| Compound | System | Functional | Remark | Energy of reaction for ligand uptake [eV] |
|---|---|---|---|---|
| fluorinated (110) surface of rutile SnO₂ bearing 9.3 F atoms per nm² | reaction Sn* + NH3(g) → Sn(NH3)* at a top Sn atom (originally bonded to 5 O and 1 F), lateral cell area of 1.29 nm² | rev-vdW-DF2//r2SCAN+rVV10 | not checked against measurements; a state may be metastable; sensitive to the slab's thickness | -0.92 |